When Ta4Ir3 [P6/mmm, hexagonal] is calculated with MACE-MPA-0 (machine-learned potential) (remark: without LO-TO splitting), the top zone-centre optical mode is 246 cm^-1.
We ran r2SCAN on Cs3TcO4 [I-42m, tetragonal] and found that its me* is 1.23 m0.
We ran rigid-ion Morse (force field) on ilmenite-type zinc metagermanate [R-3, rhombohedral] (applied [0001]–[1-100] shear of +2.25%) and found that its strain energy is 0.864 meV atom⁻¹ and its shear component of the stress tensor is 1.245 GPa.
When CuAlSSe [I2_12_12_1, orthorhombic] ((010) plane strained biaxially by +1%) is calculated with HSE06, the calculated band gap Eg is 2.65 eV.
When NbCo [P2/m] is calculated with r2SCAN, the mean atomic volume is 13.9 Å³ per atom.
When MgCo2 [Fd-3m, cubic] is calculated with LAK, the net magnetic moment μ is 1.13 Bohr magnetons per atom.
We ran r2SCAN on MoCu8 [I4/mmm, tetragonal] (remark: doubtful: the cells may differ in a second way, such as a distortion that only some of them made, so their differences needn't come from the stated change) and found that its mean density of states in a window of roughly ±0.2 eV centred on EF is 0.453 states/eV per atom.
When Zr3Ti3C2N4 [Pmm2] (-1.2% uniaxial strain along [010]) is calculated with PBEsol, the mean density of states in a window of roughly ±0.4 eV centred on EF is 0.324 states/eV per atom, the strain energy is 2.650 meV atom⁻¹ and the uniaxial tensile stress (negative in compression) is -6.553 GPa.